Simulation summary

According to ωB97M-V//r²SCAN+rVV10, the reaction SiHSiH3(g) + H* → SiH2(SiH3)* (insertion in a surface bond) at a surface Ge atom on H-covered Ge(111) (1.25 nm² cell) (remark: not checked against measurements; a structure isn't fully relaxed) has an E(product) − E(separated reactants) of -2.94 eV.

According to HSE06-D3(BJ)//r²SCAN+rVV10, the reaction Si-H* + SiH2Cl2 → Si-Cl* + SiH3Cl on (2×1)-reconstructed Si₀.₅Ge₀.₅(100) with each dimer atom capped by one H (A = 1.22 nm² per cell) (remark: not checked against measurements; one random arrangement of the alloy) has a final-state energy with products adsorbed, relative to reactants at infinite separation of -0.38 eV, a reaction energy from the separated reactants to the separated products of -0.04 eV and an energy required to desorb the gaseous product of 0.34 eV.

At the optB88-vdW//rev-vdW-DF2 level, the reaction CH3NC(CH3)(O)NCH3* → CH3NC(CH3)(O)NCH2* + H* on Co(0001) (remark: not checked against measurements) shows a reaction energy for separately adsorbed reactants and products of -0.02 eV.

At the optB88-vdW//rev-vdW-DF2 level, the reaction AlH2Cl* → AlHCl* + H* on Mo(110) (remark: this method puts whole depositions too far uphill) shows a reaction energy for separately adsorbed reactants and products of -0.22 eV.